Computed values

r²SCAN+D3(BJ) gives orthorhombic AuC2N3 (Cmcm, No. 63) (-1.2% biaxial strain parallel to (001)) a V/N of 13 Å³ per atom.